At the r²SCAN level, a neutral Ba monovacancy (V$_{Ba}$) in Ba$_{2}$LaFe$_{3}$O$_{9}$ (space group P$\bar{3}$m1) (cell size N$_{atoms}$ = 45) shows a density of states within about 0.4 eV of the Fermi level of 0.166 states/eV per atom, a spin polarisation near the Fermi level of 34.51 %, a net spin moment of the cell of 36.95 μB and a largest spin moment on one atom of 3.539 μB.
According to r²SCAN+SOC, ScPdGa(001) surface (space group Pnma) (11.2 Å thick layer) has a calculated band gap of 0.00 eV.
According to r²SCAN, a neutral S-on-Hg antisite in BeCdHgS3 (space group P3m1) (24-atom cell) has a calculated widest gap near the Fermi level of 0.875 eV and a calculated gap between filled and empty levels of 0.337 eV.
According to HSE06, the (110) surface of TaMn4Al3 (space group P4/mmm) (4.2 Å film) has a magnetic moment of 1.67 μB per atom.
According to SOGGA, Fe incorporated on the Mn sublattice (Fe$_{Mn}$) (15-fold site) in Mn$_{5}$Si$_{3}$ (space group P6$_{3}$/mcm) (substitution level 1/20) (remark: doubtful: it includes the strain energy of another functional's geometry) has a substitution energy of 0.07 eV.
According to HSE06, CoPSe (space group P2$_{1}$/c) (remark: doubtful: it includes the strain energy of another functional's geometry) has a formation energy of -0.49 eV per atom.
At the r²SCAN+D3(BJ) level, a 2D slab of CaZnAsCl (space group R$\bar{3}$m) (1-layer-thick film) shows an electron effective mass of 0.11 electron masses.
According to PBEsol, Zr$_{4}$NiZn$_{3}$(110) surface (space group P4/mmm) (4.6 Å thick layer) has a work function of 3.84 eV.
According to r²SCAN, Au incorporated on the vanadium sublattice (Au$_{V}$) in MgVO$_{3}$ (space group Cmcm) (25% Au-doped) has a net spin moment of the cell of 2 μB and a largest spin moment on one atom of 0.737 μB.
At the PBEsol level, Nb5Mo4Co (space group P4/mmm) shows a volume of 15.9 Å³ per atom.
At the SevenNet-l3i5+D3(BJ) (machine-learned potential) level, Cd$_{2}$Hg$_{2}$ZnS$_{5}$ (space group I$\bar{4}$m2) shows a volume of 24.3 Å³ per atom.
At the optB86b-vdW level, a neutral Pt-on-Au antisite in Sr2Pt3AuSi4 (space group P-4m2) (40-atom cell) shows a density of states within about 0.4 eV of the Fermi level of 0.432 states/eV per atom.